At the r²SCAN+rVV10 level, the yttrium indium oxide Y6In3O2 (I4/mmm) shows a magnetization M of 0.0 Bohr magnetons per atom. According to RPBE, a (10-14)-oriented alpha-hexaboron monoxide surface has a RPBE adsorption energy of N of -0.50 eV.